Computed values

tetragonal V3Cr5 [P4/mmm]
functional: MACE-MPA-0 (machine-learned potential)
formation energy from the elements: -0.07 eV per atom